Computed values

Formula & Space group & Theory & Result & observed \\
\hline
Sn₂GeBr₆ & R3̄m & HSE & calculated minimum direct band gap 2.47 eV & - \\
PbTiO₃ (lead(II) titanate) & Amm2 & a calculation of effective masses (r2SCAN on HSE06's structure, without spin-orbit coupling) & smallest principal effective mass of holes 0.31 m_e; largest principal effective mass of holes 0.89 m_e; vertical energy spacing from the valence band edge to the next band below 1.79 eV; smallest splitting between the lowest and next conduction bands near the conduction band minimum 0.33 eV; smallest energy separation to the next band among states near the valence band maximum 1.67 eV & - \\
IrTe₃ & P3̄1m & HSE & calculated minimum direct band gap 0.53 eV & - \\
CaHf₂N₃ & P3̄m1 & r2SCAN+rVV10 & magnetization M 0.00 Bohr magnetons per atom & - \\
Ba₂LaNbO₆ & C2/m & HSE & enthalpy of formation -3.11 eV per atom & - \\
Na₂Sr₂Ti₄VSi₂O₁₆(PO₄) & Pc & r²SCAN & magnetization M 0.00 Bohr magnetons per atom & - \\
LiIrIn₂ & Fm3̄m & r²SCAN & ρ_calc 10.47 g/cm^3; formation energy ΔEcp relative to the most competing phases -19 meV atom⁻¹; Fermi-level density of states 0.35 per eV per atom & - \\
ZnMoTeO₆ & P2₁2₁2 & r²SCAN & ρ_calc 5.37 g/cm^3; formation energy ΔEcp relative to the most competing phases 4 meV atom⁻¹; cohesive energy 4.61 eV per atom & density 5.412 g/cm³ (orthorhombic, from X-ray cell) \\
AcPt₄Bi & F4̄3m & r2SCAN+rVV10 & formation energy ΔEcp relative to the most competing phases 116 meV atom⁻¹; Fermi-level density of states 0.33 per eV per atom & - \\
Ga₃AsTe₂Br₂ & P3m1 & r2SCAN+rVV10 & enthalpy of formation -0.59 eV per atom & - \\
CaCuTeI & P3m1 & HSE06+D3 & calculated minimum direct band gap 2.72 eV; ρ_calc 5.25 g/cm^3; formation energy ΔEcp relative to the most competing phases 72 meV atom⁻¹ & - \\
LiGa₂Al₂ & Cmmm & r²SCAN & enthalpy of formation -0.10 eV per atom & - \\